Computed values

rhombohedral NaSr2C6S2 [R3m] by DFT-r2SCAN -> total magnetic moment per atom 0.00 μB/atom
monoclinic C14H24 [C2/m] by HSE06+D3 -> total magnetic moment per atom 0.00 μB/atom
triclinic Cs3As4OCl6F7 [P1] by DFT-HSE06 -> total magnetic moment per atom 0.00 μB/atom
rhombohedral Li4Mo3CrSi4B4P16 [R3m] by DFT-HSE06 -> total magnetic moment per atom 0.00 μB/atom
monoclinic TlCrSnS4 [Pm] by r2SCAN+rVV10 -> total magnetic moment per atom 0.00 μB/atom
cubic BaCaAlTaO6 [F-43m] by DFT-r2SCAN -> total magnetic moment per atom 0.00 μB/atom
hexagonal AlNb3O6 [P6322] by r2SCANh -> total magnetic moment per atom 0.00 μB/atom
ErCoH6 [R-3m] by DFT-r2SCAN (remark: 4f moments left out) -> total magnetic moment per atom 0.00 μB/atom